Calculated properties

| Crystal | Space group | Functional | Remark | Result |
|---|---|---|---|---|
| monoclinic InAuPd4 | C2/m | PET-MAD-S 1.6 (machine-learned potential) | - | formation energy -0.36 eV per atom |
| AuLi | Pmma | BEEF-vdW | doubtful: it relaxed to a cell whose proportions differ from the given one's by over 8% | density of states within about 0.4 eV of the Fermi level 0.228 states/eV per atom; highest zone-centre vibration of the computed cell 332.2 cm⁻¹ |